A surface Zn atom (bonded to 3 O, and to Cl of the adsorbate; 0.1 Å below the adsorbate-free surface's top heavy atom) beside the adsorbed product of the step Si2Cl6 → SiCl3* + SiCl3* (SiCl3 = trichlorosilyl) on unfunctionalized (10-10) face of ZnO in the wurtzite structure (surface concentration Γ = 0.75 nm⁻²) was studied in HSE06 ΔSCF on r2SCAN+rVV10 geometries (remark: its lab check passed, but had no case like this; the product may have lower forms), where its binding energy offset of the zinc 2p3/2 photoemission peak from the substrate's own peak equals 0.26 eV.